Calculated properties

DFT-PBEsol predicts that Cu2In2S3Se (C2) has an enthalpy of formation of -0.5 eV per atom. LAK predicts that MoP (P6_3/mmc, No. 194) (remark: doubtful: it includes the strain energy of another functional's geometry) has an enthalpy of formation of -0.6 eV per atom. DFT-PBEsol gives W2Ta2GeSi7 (Pm) an enthalpy of formation of -0.4 eV per atom. rSCAN predicts that InAl5P6 (Cm) (remark: doubtful: it includes the strain energy of another functional's geometry) has an enthalpy of formation of -0.7 eV per atom. DFT-PBE gives CdInS2Cl (P2/m, No. 10) (remark: doubtful: it includes the strain energy of another functional's geometry) an enthalpy of formation of -0.5 eV per atom. PET-OMat-S (machine-learned potential) gives Li3AuCl4 (I4/mmm, No. 139) an enthalpy of formation of -1.4 eV per atom. DFT-PBE predicts that CaHfPd4P4 (C2/m) has an enthalpy of formation of -0.7 eV per atom. PET-MAD-S 1.6 (machine-learned potential) predicts that WPBr (P-6m2, No. 187) (remark: doubtful: it includes the strain energy of another functional's geometry) has an enthalpy of formation of 0.2 eV per atom. DFT-r2SCAN gives BaSnO3 (Imma, No. 74) (started as Pnma) (remark: doubtful: it includes the strain energy of another functional's geometry) an enthalpy of formation of -2.5 eV per atom. DFT-r2SCAN predicts that Cu3AgCl4 (P-43m, No. 215) has an enthalpy of formation of -0.5 eV per atom. MACE-MPA-0+D3(BJ) (machine-learned potential) gives Cd3Te3O10 (P2_1, No. 4) an enthalpy of formation of -1.3 eV per atom. PET-OMat-S (machine-learned potential) predicts that AgAuCd2Sb2 (R3m) (remark: doubtful: it relaxed to a cell whose proportions differ from the given one's by over 8%) has an enthalpy of formation of 0.0 eV per atom.